{"formula": "BeGePAs", "sg": "I212121, orthorhombic", "case": "carbon incorporated on the phosphorus sublattice, 1 out of 16", "xc": "r²SCAN", "unit cell dimension a [Å]": 5.248, "lattice parameter b [Å]": 5.276, "lattice constant c [Å]": 10.57, "mean dopant-site bond length (CN = 4) [Å]": 1.913, "relative change in volume per atom [%]": -1.631}